BEEF-vdW on rescaled rev-vdW-DF2 geometries gives N out-diffusion at the ferromagnetic Co(0001) surface (nitrogen overlayer of 10.5 atoms/nm² (5 per cell), most loosely bound atom migrating from its most stable interstitial site in the top 2.15 Å to its most stable adsorption site, others left adsorbed) (remark: not checked against measurements; metastable, as a structure with another adatom moved lies lower; a lower route may have been missed) a ZPE-uncorrected overall barrier of 0.95 eV.
rev-vdW-DF2 gives outward hopping of F at the Sc termination of ScSi(010) (axes c < a < b, 1.7×10¹⁴ F atoms/cm², most stable site 0–2.15 Å deep → most stable site on the surface) (remark: not checked against measurements; run without spin, though it may be magnetic; metastable, as a structure with a displaced host atom lies lower; a lower minimum on the inner side makes the barrier from there higher; the saddle leads to a state with a displaced host atom) a ZPE-uncorrected overall barrier of 0.23 eV, a barrier zero-point correction ΔZPE of -0.01 eV and a rate prefactor ν at 300 °C of 5.6e+12 s⁻¹.
rev-vdW-DF2//r2SCAN+rVV10 predicts that the reaction Si-N-H* + Ti(NMe2)4 → Si-N-Ti(NMe2)3* + HNMe2 (next cycle's ligand exchange; following N-H* + SiCl4 → N-SiCl3* + HCl and then N-SiCl3* + NH3 → N-SiCl2(NH2)* + HCl and then N-SiCl2(NH2)* + NH3 → N-SiCl(NH2)2* + HCl and then N-SiCl(NH2)2* + NH3 → N-Si(NH2)3* + HCl; the grafted Si is bonded to one NH of the surface) on β-Si$_{3}$N$_{4}$(0001) (NH$_{2}$: 6.0/nm², NH: 6.0/nm²) (in-plane supercell area of 1.50 nm²) (remark: r2SCAN+rVV10 missed its lab check on barriers; includes a rearrangement after desorption) has an overall barrier for reaction and desorption, taken as the largest uphill energy difference from any earlier to any later state of 0.66 eV.
RPBE//r2SCAN+rVV10 gives the reaction O-Sb(OEt)2* + Te(SiMe3)2 → O-Sb(OEt)(Te(SiMe3))* + SiMe3(OEt) (ligand swap with a co-reactant; following O-H* + Sb(OEt)3 → O-Sb(OEt)2* + EtOH; the grafted Sb is bonded to one O of the surface) on hydroxylated α-cristobalite SiO$_{2}$(101) with 4.9 single silanols per nm² (A = 1.63 nm² per surface cell) (remark: not checked against measurements; includes a rearrangement after desorption) an energetic span of the reaction path, desorption included (largest rise from any state to a later one) of 1.68 eV.
rev-vdW-DF2//r2SCAN+rVV10 gives the ligand transfer F* + Ga(NMe2)3 → NMe2* + GaF(NMe2)2, which hands NMe2 to a top In atom (originally bonded to 3 O and 3 F) on fluorinated bixbyite In$_{2}$O$_{3}$(111) with 3.4 F/nm² (surface area of 1.78 nm² per cell) (remark: r2SCAN+rVV10 missed its lab check on barriers; a higher saddle may lie on the way; its electronic state is in doubt; the product has a lower form; the reagent may bind far more strongly at the surface's O) an effective barrier including desorption, defined as the largest rise from any state to a later state of 3.46 eV.
r2SCAN+rVV10 predicts that the ligand transfer F* + Si(CH3)3(OCH3) → OCH3* + SiF(CH3)3, which hands OCH3 to a top Li atom (originally bonded to 5 F) on LiF(100) (1.18 nm² cell) (remark: this method missed its lab check on barriers; a lower path may exist; a surface atom is also pulled from its site; the product has a lower form) has an effective barrier including desorption, defined as the largest rise from any state to a later state of 3.18 eV.
r2SCAN+rVV10 on rescaled rev-vdW-DF2 geometries gives O diffusing outward at the Al-terminated γ-phase TiAl(110) surface (indices of the four-atom cell, the most weakly bound atom of an adsorbed layer of 10.2 O atoms/nm² (7 per cell), with the others left on the surface, from its most stable site up to 2.15 Å deep to that on the surface) (remark: not checked against measurements; the slab may have a lower magnetic state; metastable, as a structure with another adatom moved lies lower; a lower minimum on the inner side makes the barrier from there higher; the saddle leads to a state with another adatom moved) a ZPE-uncorrected overall barrier of 0.72 eV.
RPBE on rescaled rev-vdW-DF2 geometries gives H penetration into Ru(10$\bar{1}$1) (from the most stable adsorbed state of H to its most stable absorbed state at depth ≤ 2.15 Å, at 1.5 atoms/nm²) (remark: the same calculation in rev-vdW-DF2 missed its lab check) a ZPE-uncorrected overall barrier of 1.50 eV.
RPBE on rescaled rev-vdW-DF2 geometries predicts that outward diffusion of F at the Cu(111) surface (the most weakly bound atom of an adsorbed layer of 5.9 F atoms/nm² (3 per cell), with the others left on the surface, from its most stable site up to 2.15 Å deep to that on the surface) (remark: not checked against measurements; a host atom moved far off its site; metastable, as a structure with another adatom moved lies lower; a lower route may have been missed; the saddle leads to a state with another adatom moved) has a ZPE-uncorrected overall barrier of 0.05 eV.
rev-vdW-DF2//r2SCAN+rVV10 gives the reaction O-H* + SiH3(NiPr2) → O-SiH3* + HNiPr2 (first ligand exchange) on hydroxylated wurtzite-structure ZnO(10$\bar{1}$0) slab with 3.0 on-top OH, 3.0 bridging OH and 3.0 H$_{2}$O per nm² (A = 1.34 nm² per surface cell) (remark: r2SCAN+rVV10 missed its lab check on barriers; a higher saddle may lie on the way; a lower path may exist; the path ends above the lowest product, and the step's own rise may be far lower; the saddle covers only a later part of the step; the saddle may be that of another motion) an energetic span of the reaction path, desorption included (largest rise from any state to a later one) of 0.77 eV.
r2SCAN+rVV10 gives the ligand transfer F* + SiBr4 → Br* + SiFBr3, which hands Br to a top Ga atom (originally bonded to 3 F and 2 O) on F-terminated β-Ga$_{2}$O$_{3}$(010) (11.6 F/nm²) (surface area of 1.37 nm² per cell) (remark: this method missed its lab check on barriers; a more strongly bound state lies off this path; the saddle covers only part of the step; the surface is metastable, as it has a lower form) an effective barrier including desorption, defined as the largest rise from any state to a later state of 0.70 eV.
ωB97M-V//r2SCAN+rVV10 predicts that the ligand transfer F* + SiCl(CH3)3 → Cl* + SiF(CH3)3, which hands Cl to a top Hf atom (originally bonded to 6 F) on (100) HfF$_{4}$ (surface area of 1.52 nm² per cell) (remark: r2SCAN+rVV10 missed its lab check on barriers; a more strongly bound state lies off this path) has an effective barrier including desorption, defined as the largest rise from any state to a later state of 1.05 eV.
RPBE//r2SCAN+rVV10 predicts that the ligand transfer Cl* + H(Me2amd) → Me2amd* + HCl (Me2amd = N,N'-dimethylacetamidinate), which hands Me2amd to a top Ga atom (originally bonded to 3 N and 2 Cl) on GaN(0001) with 0.75 ML Cl (relative to top-layer Ga) (surface area of 1.05 nm² per cell) (remark: r2SCAN+rVV10 missed its lab check on barriers; a higher saddle may lie on the way; a lower path may exist; includes a rearrangement after desorption; the polar slab has an unscreened field; the saddle may be that of another motion) has an effective barrier including desorption, defined as the largest rise from any state to a later state of 3.69 eV.
HSE06-D3(BJ)//r2SCAN+rVV10 predicts that the reaction O-H* + Sn(NEtMe)4 → O-Sn(NEtMe)3* + HNEtMe (first ligand exchange) on hydroxylated rutile SnO2(110), with 4.7 terminal OH and 4.7 bridging OH per nm² (1.29 nm² cell) (remark: r2SCAN+rVV10 missed its lab check on barriers; a barrierless path may exist; a lower path may exist; other bonds change too; sensitive to the slab's thickness) has an energetic span of the reaction path, desorption included (largest rise from any state to a later one) of 0.89 eV.
ωB97M-V//r2SCAN+rVV10 predicts that the ligand transfer F* + TiCl4 → Cl* + TiFCl3, which hands Cl to a top Al atom (originally bonded to 5 F; already with 1 Cl in place of as many F) on α-AlF3(01-12) at its fivefold site (1.92 nm² cell) (remark: r2SCAN+rVV10 missed its lab check on barriers; a higher saddle may lie on the way; no saddle was found; other bonds change too; the barrier may be largely the molecule's release from another site; the ligand ends on another atom) has an effective barrier including desorption, defined as the largest rise from any state to a later state of 1.65 eV.
RPBE on rescaled rev-vdW-DF2 geometries predicts that S out-diffusion at the ferromagnetic Ni(100) surface (θ = 1.8 S atoms nm⁻², segregation from the preferred site 2.15–4.3 Å deep to the preferred surface site) (remark: not checked against measurements; a host atom moved far off its site; the saddle leads to a state with a displaced host atom) has a ZPE-uncorrected overall barrier of 0.01 eV.